Computed values

interface of In0.625Al0.25Ga0.125As with Ga0.375In0.625As (substrate: InAs0.0625P0.9375(110)) by HSE06 with spin–orbit coupling -> conduction-band edge of Ga0.375In0.625As above that of In0.625Al0.25Ga0.125As -0.267 eV, valence-band edge of In0.625Al0.25Ga0.125As above that of Ga0.375In0.625As -0.125 eV, theoretical Eg(In0.625Al0.25Ga0.125As) 0.936 eV, theoretical Eg(In0.625Ga0.375As) 0.543 eV
interface of MgTe0.5Se0.5 with ZnTe (substrate: ZnTe(001)) by HSE06 with spin–orbit coupling -> conduction-band edge of ZnTe above that of MgTe0.5Se0.5 0.064 eV, valence-band edge of MgTe0.5Se0.5 above that of ZnTe -0.928 eV, theoretical Eg(MgSe0.5Te0.5) 2.853 eV, theoretical Eg(ZnTe) 1.989 eV